Computed values

We ran r2SCAN+rVV10 on the etch step (*Ge)2(*GeH)Si(OH) + H2O(g) → (*Ge)2Si(OH)2 + *GeH2 (H2O breaking the Si-Ge dimer bond) on Si0.5Ge0.5(100) surface with OH on the Si atom and H on the Ge atom of every dimer, on alternating sides of the dimer row (fourfold-coordinated Si, initially 1.66 Å from O and 2.39/2.39/2.46 Å from its Ge neighbors, 2.46 Å bond dissociates, 1.22 nm² simulation cell) (remark: one random arrangement of the alloy) and found that its interatomic distance between the newly bonded Si and O atoms in the product is 1.64 angstrom and its interatomic distance between the newly bonded Ge and H atoms in the product is 1.52 angstrom.
We ran r2SCAN+rVV10 on the etch step (*Si)3Si(OH) + H2O(g) → (*Si)2Si(OH)2 + *SiH (H2O breaking the Si-Si back bond) on fully OH-capped Si(111) (1:1 ratio of OH to top-layer Si) (simulation box with 1.15 nm² in-plane area) and found that its interatomic distance between the newly bonded Si and O atoms in the product is 1.67 angstrom and its interatomic distance between the newly bonded Si and H atoms in the product is 1.49 angstrom.
We ran r2SCAN+rVV10 on the reaction SiH2Cl2 → SiH2Cl* + Cl* (dissociative adsorption) on bare α-Al2O3(0001) (simulation box cross-sectional area: 1.37 nm2) and found that its Si–O interatomic distance for the new bond in the product structure is 1.65 angstrom and its Cl–Al interatomic distance for the new bond in the product structure is 2.13 angstrom.
We ran r2SCAN+rVV10 on the etch step (*O)3SiF + H2O(g) → (*O)2SiF(OH) + *OH (H2O breaking the Si-O back bond) on α-quartz SiO2(10-10) with 7.6 vicinal silanols per nm² (1.31 nm² cell) and found that its interatomic distance between the newly bonded Si and O atoms in the product is 1.62 angstrom and its interatomic distance between the newly bonded O and H atoms in the product is 0.97 angstrom.
When the etch step (*N)2(*NH)Si(OH) + H2O(g) + H2O(g) → (*N)(*NH)Si(OH)2 + *NH + H2O(g) (H2O breaking the Si-N back bond (to *N), with a second H2O as the proton's relay) on β-Si3N4(0001) with 6.0 OH and 6.0 NH per nm² (1.50 nm² cell) is calculated with r2SCAN+rVV10 (remark: the surface is metastable, as it has a lower form), the interatomic distance between the newly bonded Si and O atoms in the product is 1.66 angstrom and the interatomic distance between the newly bonded N and H atoms in the product is 1.01 angstrom.